Calculated properties

TlPb<sub>2</sub>AcBr<sub>8</sub> (P2/m) by r2SCAN+rVV10 -> average volume per atom 38 Å3/atom
KLiIrCl<sub>6</sub> (P-31c) by r2SCAN+rVV10 -> m<sub>e</sub>* (∥ ab) 11 m₀, effective electron mass in the c direction 25 m₀
HfFeSi<sub>2</sub> (Pnma), Mössbauer signal from 57Fe nuclei by r²SCAN -> Fe isomer shift δ (vs. α-Fe) 0.14 mm/s, QS(Fe) -0.52 mm/s, EFG V<sub>zz</sub> (Fe) -2.81 ×10²¹ V/m², iron electric field gradient (EFG) asymmetry parameter 0.86
Rb<sub>3</sub>AcU<sub>2</sub>Te<sub>6</sub> (C2/m) by r2SCAN+rVV10 -> E<sub>form</sub> -1.4 eV/atom
Sc<sub>3</sub>Hf<sub>3</sub>FeBi<sub>2</sub> (P-62m) by r²SCAN -> average QTAIM charge of Sc 1.41 e, average QTAIM charge of Hf 0.67 e, average QTAIM charge of Fe -2.54 e, average QTAIM charge of Bi -1.85 e
Rb<sub>2</sub>Ge<sub>2</sub>O<sub>3</sub> (I2<sub>1</sub>3) by r²SCAN -> average volume per atom 20 Å3/atom
CaHfZn17 (R3m) by r²SCAN -> real part of the dielectric function at 633 nm -2.8, optical dielectric constant (imaginary part, 633 nm) 28
YIr<sub>2</sub>Ga<sub>3</sub> (Cmcm) by r²SCAN -> average Bader volume per Y atom 15.7 Å3, average Bader volume per Ir atom 22.1 Å3, average Bader volume per Ga atom 14.6 Å3